| formula | symmetry | functional | remark | mixing energy relative to MgPbBr4 and ZnPbBr4 in the P2/m structure [meV/atom] |
|---|---|---|---|---|
| MgZnPb2Br8 | C2/m | r2SCAN meta-GGA | doubtful: it includes the strain energy of another functional's geometry | 0.629 |